Simulation summary

Formula, Method, Remark, Result
SiO2(amorphous)/HfO2(largely crystalline) with a layer of 75% Ti–25% Bi mixed oxide, r2SCAN meta-GGA, a learned potential made the glass, ΔV_th -0.280 V; extra thickness 2.598 Å; (E − E_crystalline oxide) per cation -0.048 eV
Ca3PN(110) covered by Pt2Ge(10-10), r2SCAN+rVV10, this method failed a lab check: work of separation, W_sep 2.40 J/m^2
tetragonal ZrO2(001) covered by monoclinic HfZrO4(001) [ferroelectric hafnia (100)], r2SCAN+rVV10, -, W_sep 3.49 J/m^2; minimum distance across the interface d_min 2.13 Å; interface dipole barrier 0.17 eV
InGaO3(0001) covered by LaPd3(111), r2SCAN+rVV10, -, minimum distance across the interface d_min 2.16 Å; interface dipole barrier -1.14 eV